1. cesium tetrabromopalladate(II) (Cmce), species: Br, start: crystal: r2SCAN energy of decomposition with release of solid Br 0.82 eV per Br atom, weight loss as bromine in the first decomposition step 23.1 %
2. NiPtO2(OH)2 (Fdd2): r2SCAN maximum on-site magnetic moment 1.61 μ_B, Js 0.00 T, FM stabilisation energy against the most favourable competing order -15 meV per magnetic atom
3. Mn5O8 (C2/m): HSE06 Eg^HSE06 2.45 eV
4. ReSi2N4 (R3m): r2SCAN E_form -0.74 eV atom⁻¹
5. Pt5CuGa2 (I4/mmm): r2SCAN atomic volume 14.5 A^3/atom
6. NaScS2 (I41/amd): HSE06 calculated Eg 2.50 eV
7. Li6Mn4O7 (R3): r2SCAN density 3.49 g/cm³, ΔE vs. competing phases 50 meV/atom, cohesive energy per atom 4.40 eV atom⁻¹
8. Na3GaGeO5 (P2_1/c): r²SCANh calculated direct band gap 4.36 eV, density 3.61 g/cm³, ΔE vs. competing phases 6 meV/atom
9. BaCa3 (P6_3/mmc): r2SCAN atomic volume 48.6 A^3/atom
10. Fe3SbAs2O12 (P2/c): r²SCAN+U current spin polarization P (maximized over direction) 0.0 %, maximum altermagnetic spin splitting 0.00 eV, mean altermagnetic spin-splitting energy ⟨ΔE⟩ 0.000 eV, energy gain of the most stable altermagnetic configuration over the lowest non-altermagnetic one -11.7 meV per magnetic atom
11. Sc2Co4NiZn3 (R-3m): r2SCAN atomic volume 13.2 A^3/atom
12. Pb3IF5 (Pmn2_1): PBE density 7.51 g/cm³, ΔE vs. competing phases 49 meV/atom, cohesive energy per atom 3.81 eV atom⁻¹
13. B4AsP3 (P3m1): r2SCAN K0 162 GPa
14. EuIrAl3 (I4mm): r2SCAN rigidity modulus 37 GPa, elastic modulus 98 GPa
15. Fe3B7O13I (R3c): r²SCAN+U density 4.16 g/cm³, ΔE vs. competing phases -47 meV/atom
16. Ba2CuO2Br (R-3m): r²SCAN+rVV10 E_form -2.28 eV atom⁻¹